DFT results

- tetragonal Ge₂LaPdZn (space group I4̄m2, no. 119): r2SCAN meta-GGA elastic constant (C11) 169 GPa, elastic constant (C12) 57.4 GPa, elastic constant (C13) 73.0 GPa, elastic constant (C33) 164 GPa, elastic constant (C66) 42.0 GPa
- tetragonal ordered Ta₂.₅Nb₀.₅W₂ (space group P4/mmm, no. 123): r2SCAN meta-GGA elastic constant (C11) 340 GPa, elastic constant (C12) 197 GPa, elastic constant (C13) 184 GPa, elastic constant (C33) 333 GPa, elastic constant (C44) 55.7 GPa, elastic constant (C66) 51.1 GPa
- orthorhombic B₁₂C₂Mg: r2SCAN meta-GGA elastic constant (C11) 551 GPa, elastic constant (C12) 33.1 GPa, elastic constant (C13) 115 GPa, elastic constant (C22) 569 GPa, elastic constant (C23) 59.2 GPa, elastic constant (C33) 581 GPa
- monoclinic BaMnS₃ (space group C2/c, no. 15): r2SCAN meta-GGA elastic constant (C44) 0.4 GPa, elastic constant (C55) 8.7 GPa, elastic constant (C66) 28.3 GPa, elastic constant (C15) 3.4 GPa, elastic constant (C25) 1.3 GPa, elastic constant (C35) 8.9 GPa
- monoclinic AgB₂Ba₂O₆ (space group C2/m, no. 12): r2SCAN meta-GGA elastic constant (C44) 30.1 GPa, elastic constant (C55) 23.8 GPa, elastic constant (C66) 15.5 GPa, elastic constant (C15) 5.0 GPa, elastic constant (C25) 2.1 GPa, elastic constant (C35) 6.2 GPa
- rhombohedral ordered Hf₀.₃₇₅Zr₀.₆₂₅N (space group R3̄m, no. 166): r2SCAN meta-GGA elastic constant (C11) 473 GPa, elastic constant (C12) 150 GPa, elastic constant (C13) 184 GPa, elastic constant (C33) 431 GPa, elastic constant (C44) 195 GPa, elastic constant (C14) -47.0 GPa
- monoclinic Cl₂O₇Pr₂Ta₂ (space group C2/m, no. 12): r2SCAN meta-GGA elastic constant (C44) 58.2 GPa, elastic constant (C55) 44.1 GPa, elastic constant (C66) 70.9 GPa, elastic constant (C15) -22.2 GPa, elastic constant (C25) -1.2 GPa, elastic constant (C35) -19.0 GPa
- triclinic FeMo₂Se₄ (space group P1̄, no. 2): r2SCAN meta-GGA elastic constant (C24) -4.9 GPa, elastic constant (C25) 3.0 GPa, elastic constant (C26) -4.1 GPa, elastic constant (C34) -3.0 GPa, elastic constant (C35) -9.6 GPa, elastic constant (C36) 1.3 GPa
- orthorhombic ScZn₆Zr (space group Amm2, no. 38): r2SCAN meta-GGA elastic constant (C44) 11.1 GPa, elastic constant (C55) 47.7 GPa, elastic constant (C66) 47.6 GPa
- tetragonal In₂SrZn₂ (space group I4/mmm, no. 139): r2SCAN meta-GGA elastic constant (C11) 92.0 GPa, elastic constant (C12) 18.1 GPa, elastic constant (C13) 39.6 GPa, elastic constant (C33) 87.0 GPa, elastic constant (C44) 36.2 GPa, elastic constant (C66) 31.5 GPa
- Zr3TaGa2 (space group Fmm2): r2SCAN meta-GGA elastic constant (C44) 61.7 GPa, elastic constant (C55) 99.1 GPa, elastic constant (C66) 98.8 GPa
- orthorhombic BaCuS₃Sm (space group Cmcm, no. 63): r2SCAN meta-GGA elastic constant (C11) 121 GPa, elastic constant (C12) 37.7 GPa, elastic constant (C13) 23.8 GPa, elastic constant (C22) 81.7 GPa, elastic constant (C23) 33.0 GPa, elastic constant (C33) 116 GPa
- Ti6P2O (space group C2/m): r2SCAN meta-GGA elastic constant (C11) 254 GPa, elastic constant (C12) 118 GPa, elastic constant (C13) 109 GPa, elastic constant (C22) 270 GPa, elastic constant (C23) 123 GPa, elastic constant (C33) 309 GPa
- Bi12SiO20 (space group I23): r2SCAN meta-GGA elastic constant (C11) 129 GPa, elastic constant (C12) 30.6 GPa, elastic constant (C44) 22.6 GPa; vs expt.: C11 129.8 GPa, C12 29.4 GPa (sillenite), C44 24.7 GPa (cubic, single crystal, 298 K)
- monoclinic Al₄Ca₅ (space group C2/m, no. 12): r2SCAN meta-GGA elastic constant (C44) 28.2 GPa, elastic constant (C55) 17.3 GPa, elastic constant (C66) 27.9 GPa, elastic constant (C15) -7.0 GPa, elastic constant (C25) 3.2 GPa, elastic constant (C35) -10.0 GPa
- orthorhombic B₁₆Co₅ (space group Pmma, no. 51): r2SCAN meta-GGA elastic constant (C11) 579 GPa, elastic constant (C12) 139 GPa, elastic constant (C13) 130 GPa, elastic constant (C22) 495 GPa, elastic constant (C23) 187 GPa, elastic constant (C33) 487 GPa